First-principles data

SCAN gives IrRhPt2O8 [Immm] (remark: doubtful: it includes the strain energy of another functional's geometry) an energy of mixing from RhPtO4 and IrPtO4 in the Cmmm structure of -12.58 meV/atom.